DFT-r2SCAN gives Nb2W3 intermetallic (Fmmm, no. 69) (+3% biaxial strain parallel to (001)) a density of states N(E) averaged over approximately EF ± 0.2 eV of 0.537 states/eV per atom.
DFT-PBEsol gives AgSb3 (silver antimonide) (Pm-3m, no. 221) (same cell size and shape as AgBi3) a density of states N(E) averaged over approximately EF ± 0.2 eV of 0.779 states/eV per atom.
DFT (LDA) predicts that MoAl intermetallic (Cmmm, no. 65) (+1.5% strain applied along the [100] axis) has a density of states N(E) averaged over approximately EF ± 0.2 eV of 0.607 states/eV per atom.
DFT-PBEsol gives Fe2Co4InGe (iron cobalt indium germanide) (R-3m, no. 166) (remark: doubtful) a density of states N(E) averaged over approximately EF ± 0.2 eV of 0.405 states/eV per atom and a spin polarisation of the electronic states near the Fermi level of -3.82 %.